Computed values

Zn2NiAsO6 (space group C2/c) by r2SCAN+U => elastic constant (C44) 101 GPa, elastic constant (C55) 45.8 GPa, elastic constant (C66) 27.3 GPa, elastic constant (C15) 9.0 GPa, elastic constant (C25) 24.5 GPa, elastic constant (C35) -15.2 GPa
Ca2AgZnF8 (space group P-1) by DFT-r2SCAN => elastic constant (C45) -5.4 GPa, elastic constant (C46) 2.1 GPa, elastic constant (C56) -3.1 GPa